## MgInGaTe4 (No. 82)
r²SCAN+rVV10 results
vibrational free energy (50 K): 23 meV/atom
vibrational free energy (100 K): 16 meV/atom
vibrational free energy (200 K): -11 meV/atom
vibrational free energy (298 K): -50 meV/atom
vibrational free energy (600 K): -211 meV/atom
vibrational free energy (1000 K): -485 meV/atom

## MgBe2As2 (No. 164), calculated at 300 K
DFT-r2SCAN results
lattice thermal conductivity (a): 13 W/(m K)
lattice thermal conductivity (b): 13 W/(m K)
lattice thermal conductivity (c): 8.3 W/(m K)

## Mg4MnTe5 (No. 82)
r²SCAN+rVV10 results
vibrational free energy (50 K): 27 meV/atom
vibrational free energy (100 K): 21 meV/atom
vibrational free energy (200 K): -3 meV/atom
vibrational free energy (298 K): -38 meV/atom
vibrational free energy (600 K): -189 meV/atom
vibrational free energy (1000 K): -448 meV/atom

## Sr3AlSbO7 (No. 107)
DFT-r2SCAN results
highest polar longitudinal frequency: 871 cm-1

## LuSBr (Pmmn)
r²SCAN+rVV10 results
rms displacement along one axis at 0 K (Lu): 0.035 Å
rms displacement along one axis at 0 K (S): 0.050 Å
rms displacement along one axis at 0 K (Br): 0.051 Å

## C2H2N8O3Pb (C2/c)
r²SCAN+rVV10 results
rms displacement at 298 K (O, a): 0.145 Å
rms displacement at 298 K (O, b): 0.139 Å
rms displacement at 298 K (O, c): 0.128 Å
rms displacement at 298 K (N, a): 0.103 Å
rms displacement at 298 K (N, b): 0.147 Å
rms displacement at 298 K (N, c): 0.095 Å

## YCrTeO6 (No. 163)
r²SCAN+U and HSE06 results
highest polar longitudinal frequency: 750 cm-1

## Ti8GeSi7 (P-1)
DFT-r2SCAN results
rms displacement along one axis at 0 K (Ti): 0.040 Å
rms displacement along one axis at 0 K (Ge): 0.036 Å
rms displacement along one axis at 0 K (Si): 0.045 Å

## sulvanite-type Cu3VTe4 (P-43m)
r²SCAN+rVV10 results
rms displacement along one axis at 0 K (Cu): 0.048 Å
rms displacement along one axis at 0 K (V): 0.041 Å
rms displacement along one axis at 0 K (Te): 0.039 Å

## Ag2MgSiSe4 (I-42m), holes
HSE06+SOC results
Seebeck coefficient at 300 K (doping 1e+18 per cm³): 594 μV/K
Seebeck coefficient at 300 K (doping 1e+19 per cm³): 400 μV/K
Seebeck coefficient at 300 K (doping 1e+20 per cm³): 219 μV/K
Seebeck coefficient at 300 K (doping 1e+21 per cm³): 72 μV/K

## MgAu2O4 (No. 88), free holes
HSE06+SOC results
Seebeck coefficient at 900 K (doping 1e+18 per cm³): 795 μV/K
Seebeck coefficient at 900 K (doping 1e+19 per cm³): 597 μV/K
Seebeck coefficient at 900 K (doping 1e+20 per cm³): 399 μV/K
Seebeck coefficient at 900 K (doping 1e+21 per cm³): 202 μV/K

## InSbO4 (No. 65), calculated at 300 K
DFT-r2SCAN results
lattice thermal conductivity within one 100 nm grain (a): 19 W/(m K)
lattice thermal conductivity within one 100 nm grain (b): 10 W/(m K)
lattice thermal conductivity within one 100 nm grain (c): 26 W/(m K)